First-principles data

rev-vdW-DF2 run on IrF6* → IrF5* + F* on Ir(111) precovered with 5.8 NH/nm², cell cross-section 1.03 nm^2 (remark: the layer rearranges into a higher form than its reference, and a lower one may exist) finished: Ir-F distance in the transition state (breaking bond) = 2.65 Å, magnitude of the transition state's imaginary frequency (rigid slab) = 108 cm-1, net Bader charge on the adsorbate in the transition state = -1.68 e, zero-point correction to the forward barrier = -0.01 eV
ωB97M-V//r2SCAN+rVV10 run on Si(nPr)Cl3 adsorbed on hydroxylated monoclinic ZrO2(-111), with 4.5 bridging OH per nm², coverage 0.75 per nm², reacted: split into SiC3H7Cl2 (on O and Zr) and Cl (on Zr), 1 Si-Cl bond opened (remark: not checked against measurements; other products may be lower) finished: reactive adsorption energy from the gas (negative if exothermic) = -2.60 eV
r2SCAN+rVV10//rev-vdW-DF2 run on Ru(Me-amd)2 adsorbed on Ru(0001), Me-amd: N,N'-dimethylacetamidinate (remark: the same calculation in rev-vdW-DF2 missed its lab check) finished: formation energy (against Ru(s), CH4(g), NH3(g) and H2(g)) = 7.28 eV
ωB97M-V//ωB97X-D3(BJ) run on the gas-phase dissociative ionization e⁻ + SnH2(C2H4) → SnH2⁺ (as loosely held pieces) + C2H4 + 2 e⁻ (remark: not checked against measurements) finished: thermochemical threshold energy at 0 K = 8.23 eV
GGA-PBEsol run on fluorinated wurtzite ZnO(10-10), with 11.9 F per nm², band of the antisymmetric Zn-O stretch of O bonded to four Zn (mixed with the skeletal bend at Zn bonded to two F and two O; skeletal bend at Zn bonded to F and three O; 8 modes per cell), supercell cross-section 1.3 nm² (remark: not checked against measurements; rough, from few k-points) finished: infrared intensity (per cell, summed over both in-plane directions) = 1200 km/mol
HSE run on 4H-silicon carbide (space group P6_3mc), B atom occupying a C lattice site, 4H polytype, charge +1, spin 1, on the quasi-cubic site of C, about Cs symmetry, nucleus: Si with 3 C at 1.87 to 1.88 Å and 1 B at 2.01 Å, 2.01 Å from the atom with the most spin (remark: the ground state is unsure; the isotropic part lacks core polarization) finished: principal ²⁹Si hyperfine value (smallest in size) = 13.4 MHz, principal ²⁹Si hyperfine value (middle in size) = 14.0 MHz, principal ²⁹Si hyperfine value (largest in size) = -14.2 MHz
rev-vdW-DF2 run on breakdown of CH3NH2 already adsorbed on molybdenum (111) into CH3* and NH2* (remark: not checked against measurements) finished: reaction energy (each species adsorbed separately) = -0.98 eV
r2SCAN on HSE06 geometries run on beta-silicon nitride, B atom occupying a Si lattice site, charge 0, spin 1/2, about Cs symmetry, nucleus: Si with 4 N at 1.73 to 1.75 Å, 4.13 Å from the atom with the most spin, mean of 2 alike (remark: the isotropic part lacks core polarization) finished: isotropic ²⁹Si hyperfine coupling a = 1.75 MHz, axial ²⁹Si hyperfine coupling b (A∥ = a + 2b) = -0.19 MHz